DFT (LDA) run on PdPtSn2 (space group P-3m1) finished: N(E) within ~0.2 eV of EF = 0.416 states/eV per atom, Fermi-surface average of vF = 8.792 10⁵ m/s
GLLB-SC run on sodium hexafluoroantimonate(V) (space group Fm-3m, #225), at 2.5 gigapascals finished: calculated band gap = 9.76 eV
DFT (PBEsol) run on CoNiAl2 (space group P4/mmm, #123) finished: net spin moment = 0.11 μB/atom
DFT (PBE) run on FeSeS (space group Pmn21, #31) finished: calculated band gap = 0.54 eV
DFT (PBEsol) run on diplatinum silicide (space group I4/mmm, #139), biaxial ε∥ = +1.5%, (001) plane (remark: without LO-TO splitting) finished: maximum zone-center phonon frequency (no LO-TO splitting) = 328 cm-1
DFT (PBEsol) run on C15 ZrW2 finished: mass density = 13.98 g/cc, average nearest-neighbor distance ⟨dNN⟩ = 2.835 angstrom, unit-cell parameter a = 7.583 angstrom, average of the 6 shortest interatomic distances from the W site = 2.681 angstrom; vs observed: density 14.31 g/cm³ (Cu2Mg type), a = 7.6 Å (MgCu2 type)
DFT (PBE) run on RuWMo2 (space group Fm-3m, #225), using the NbWMo2 cell parameters finished: N(E) within ~0.2 eV of EF = 1.379 states/eV per atom, Fermi-surface average of vF = 3.366 10⁵ m/s
DFT (PBE) run on InAl2P2Sb (space group I-4m2) finished: effective mass of electrons = 0.13 m_0